r2SCAN predicts that Ta$_3$GeC [Cmcm, orthorhombic] has an elastic stiffness C11 of 373 GPa, an elastic stiffness C12 of 182 GPa, an elastic stiffness C13 of 178 GPa, an elastic stiffness C22 of 317 GPa, an elastic stiffness C23 of 173 GPa and an elastic stiffness C33 of 457 GPa. r2SCAN predicts that Bi$_3$B$_6$O$_{14}$ [P1, triclinic] has an elastic stiffness C11 of 188 GPa, an elastic stiffness C12 of 41.5 GPa, an elastic stiffness C13 of 24.5 GPa, an elastic stiffness C22 of 126 GPa, an elastic stiffness C23 of 38.8 GPa and an elastic stiffness C33 of 152 GPa. r2SCAN+rVV10 gives Ba$_2$SrPt [Cmmm, orthorhombic] (remark: elastically unstable) an elastic stiffness C44 of -9.4 GPa, an elastic stiffness C55 of 5.7 GPa and an elastic stiffness C66 of 12.3 GPa. r2SCAN gives ordered Sr$_{1.5}$Ca$_{0.5}$Pt [C2/m, monoclinic] an elastic stiffness C11 of 48.3 GPa, an elastic stiffness C12 of 23.7 GPa, an elastic stiffness C13 of 14.9 GPa, an elastic stiffness C22 of 47.0 GPa, an elastic stiffness C23 of 17.4 GPa and an elastic stiffness C33 of 50.6 GPa.